{"compound": "Mg₂ScAg", "space_group": "P4mm", "method": "r²SCAN", "ΔEf [eV/atom]": -0.14}
{"compound": "AgCaYF6", "space_group": "P3", "method": "r²SCAN", "ΔEf [eV/atom]": -3.68}
{"compound": "CsLi₂Sb", "space_group": "Pmmn", "method": "r²SCAN", "ΔEf [eV/atom]": -0.71}
{"compound": "TaMo2S2Se4", "space_group": "P3m1", "method": "optB88-vdW", "remark": "doubtful: it includes the strain energy of another functional's geometry", "ΔEf [eV/atom]": -0.68}
{"compound": "LiCuH", "space_group": "P4/mmm", "method": "GGA-PBEsol", "ΔEf [eV/atom]": 0.00}
{"compound": "theta-Al2Cu", "space_group": "I4/mcm", "method": "OFR2", "ΔEf [eV/atom]": -0.16, "lab value": "formation enthalpy = -40.2 kJ/mol (θ)"}
{"compound": "SnGe5Si2", "space_group": "Cmm2", "method": "HSE", "ΔEf [eV/atom]": 0.06}
{"compound": "TlNaTeBr₄Cl₂", "space_group": "C2", "method": "AM05", "remark": "doubtful: it includes the strain energy of another functional's geometry", "ΔEf [eV/atom]": -0.85}
{"compound": "Sr₂AuP", "space_group": "R-3m", "method": "GGA-PBEsol", "ΔEf [eV/atom]": -0.83}
{"compound": "layered perovskite K₂SrTa₂O₇", "method": "LDA", "remark": "doubtful: it includes the strain energy of another functional's geometry", "ΔEf [eV/atom]": -3.12}
{"compound": "VFeRhPt", "space_group": "Pmmm", "method": "TM", "remark": "doubtful: it includes the strain energy of another functional's geometry", "ΔEf [eV/atom]": -0.39}
{"compound": "CaLa₂Ir", "space_group": "R3m", "method": "GGA-PBEsol", "ΔEf [eV/atom]": -0.36}
{"compound": "LaHBr₂", "space_group": "R3m", "method": "r2SCAN+D3(BJ)", "ΔEf [eV/atom]": -1.99}
{"compound": "BaMnN3", "space_group": "Cmcm", "method": "GGA-PBEsol", "ΔEf [eV/atom]": -0.72}
{"compound": "gamma-CuBr", "space_group": "F-43m", "method": "PET-MAD-S 1.6 (machine-learned potential)", "ΔEf [eV/atom]": -0.42, "lab value": "formation enthalpy = -25.1 kcal/mol (sphalerite, 298 K)"}
{"compound": "CaAuAs", "space_group": "P-6m2", "method": "GGA-PBEsol", "ΔEf [eV/atom]": -0.85}
{"compound": "Bi2LuO4F", "space_group": "C2/m", "method": "SevenNet-l3i5 (machine-learned potential)", "ΔEf [eV/atom]": -2.17}
{"compound": "Sc3In2N5", "space_group": "Immm", "method": "PET-OMAD-S (machine-learned potential)", "ΔEf [eV/atom]": -1.16}
{"compound": "NaYLuF₇", "space_group": "Amm2", "method": "GGA-PBEsol", "ΔEf [eV/atom]": -3.77}
{"compound": "ScIrPdIn", "space_group": "I-4m2", "method": "r²SCAN", "ΔEf [eV/atom]": -0.81}
{"compound": "Ca₃V₂O₈ (calcium orthovanadate)", "space_group": "C2/m", "method": "r2SCAN+D3(BJ)", "ΔEf [eV/atom]": -3.10, "lab value": "Ca3V2O8 (R3c): formation enthalpy = -3782.5 kJ/mol (298 K)"}
{"compound": "Ga₄SnSb₂S", "space_group": "I-42m", "method": "GGA-PBEsol", "ΔEf [eV/atom]": -0.16}
{"compound": "KLiS", "space_group": "P6₃/mmc", "method": "r²SCAN", "ΔEf [eV/atom]": -1.39}
{"compound": "CuHg2AlSe4", "space_group": "I-42m", "method": "LDA", "remark": "doubtful: it includes the strain energy of another functional's geometry", "ΔEf [eV/atom]": -0.40}